Computed values

CaLa4Sn15 in P4/mmm / r²SCAN / ⟨V_Bader⟩(Ca): 14.4 Å^3 / ⟨V_Bader⟩(La): 23.0 Å^3 / ⟨V_Bader⟩(Sn): 29.5 Å^3
Na2Cu2(P2O7)F2 in C2/c / r2SCAN+U / ⟨V_Bader⟩(Na): 8.4 Å^3 / ⟨V_Bader⟩(Cu): 10.0 Å^3 / ⟨V_Bader⟩(P): 2.8 Å^3 / ⟨V_Bader⟩(O): 14.5 Å^3 / ⟨V_Bader⟩(F): 15.1 Å^3
Ba2CuHfS5 in Cmc21 / r2SCAN+rVV10 / ⟨V_Bader⟩(Ba): 25.1 Å^3 / ⟨V_Bader⟩(Cu): 13.5 Å^3 / ⟨V_Bader⟩(Hf): 12.6 Å^3 / ⟨V_Bader⟩(S): 28.2 Å^3
K3Ni2Cl7 in I4/mmm / r2SCAN+U / ⟨V_Bader⟩(K): 21.2 Å^3 / ⟨V_Bader⟩(Ni): 10.1 Å^3 / ⟨V_Bader⟩(Cl): 29.2 Å^3
C9H12N4S2 in Fdd2 / r2SCAN+rVV10 / ⟨V_Bader⟩(C): 9.2 Å^3 / ⟨V_Bader⟩(H): 6.0 Å^3 / ⟨V_Bader⟩(N): 10.8 Å^3 / ⟨V_Bader⟩(S): 31.3 Å^3
HfV2Ga4 in I4/mmm / r²SCAN / ⟨V_Bader⟩(Hf): 15.3 Å^3 / ⟨V_Bader⟩(V): 11.7 Å^3 / ⟨V_Bader⟩(Ga): 17.2 Å^3
C14H13BrF4N2O in P-1 / r2SCAN+rVV10 / ⟨V_Bader⟩(C): 8.7 Å^3 / ⟨V_Bader⟩(H): 6.0 Å^3 / ⟨V_Bader⟩(O): 16.7 Å^3 / ⟨V_Bader⟩(N): 14.2 Å^3 / ⟨V_Bader⟩(Br): 33.8 Å^3 / ⟨V_Bader⟩(F): 15.1 Å^3
PtN2Se2 in C2/m / r2SCAN+rVV10 / ⟨V_Bader⟩(Pt): 17.6 Å^3 / ⟨V_Bader⟩(N): 18.6 Å^3 / ⟨V_Bader⟩(Se): 27.2 Å^3
CsLaGe2O6 in C2/c / r²SCAN / ⟨V_Bader⟩(Cs): 31.2 Å^3 / ⟨V_Bader⟩(La): 18.9 Å^3 / ⟨V_Bader⟩(Ge): 8.3 Å^3 / ⟨V_Bader⟩(O): 16.7 Å^3
Ni4InSb in Cmcm / r²SCAN / ⟨V_Bader⟩(Ni): 12.1 Å^3 / ⟨V_Bader⟩(In): 18.7 Å^3 / ⟨V_Bader⟩(Sb): 17.3 Å^3
Pd3AgAu in C2/m / r²SCAN / ⟨V_Bader⟩(Pd): 15.5 Å^3 / ⟨V_Bader⟩(Ag): 15.0 Å^3 / ⟨V_Bader⟩(Au): 17.6 Å^3
LaNiRh2B in P4/mmm / r²SCAN / ⟨V_Bader⟩(La): 18.2 Å^3 / ⟨V_Bader⟩(Ni): 13.2 Å^3 / ⟨V_Bader⟩(Rh): 17.5 Å^3 / ⟨V_Bader⟩(B): 7.8 Å^3
Cr3GaN in P-4m2 / r²SCAN / ⟨V_Bader⟩(Cr): 11.4 Å^3 / ⟨V_Bader⟩(Ga): 18.6 Å^3 / ⟨V_Bader⟩(N): 9.8 Å^3
BaSn2O3 in Cmcm / r²SCAN / ⟨V_Bader⟩(Ba): 25.9 Å^3 / ⟨V_Bader⟩(Sn): 24.8 Å^3 / ⟨V_Bader⟩(O): 16.5 Å^3
KPbO2 in P-1 / r²SCAN / ⟨V_Bader⟩(K): 19.0 Å^3 / ⟨V_Bader⟩(Pb): 20.5 Å^3 / ⟨V_Bader⟩(O): 15.7 Å^3
MgIn5 in P-6m2 / r²SCAN / ⟨V_Bader⟩(Mg): 10.3 Å^3 / ⟨V_Bader⟩(In): 28.5 Å^3